DFT results

DFT-PBEsol gives GeSi3 (P3m1) an atomic volume of 20.6 Å³ per atom.

DFT-HSE06 gives orthorhombic Ca2C3 (Pnnm) a calculated band gap of 2.26 eV.

EAM (force field) gives monoclinic Cu2Ni3Co (P2/m) an atomic volume of 11.2 Å³ per atom.

DFT-PBEsol predicts that cubic ZnPd7 (Fm-3m) has a bulk modulus B0 of 195 GPa.